Simulation summary

Q: What does r²SCAN+rVV10 give for monoclinic Sb<sub>2</sub>Te<sub>2</sub>Se (space group Cm) (remark: doubtful: it includes the strain energy of another functional's geometry)?
A: The formation energy from the elements is -0.17 eV atom⁻¹.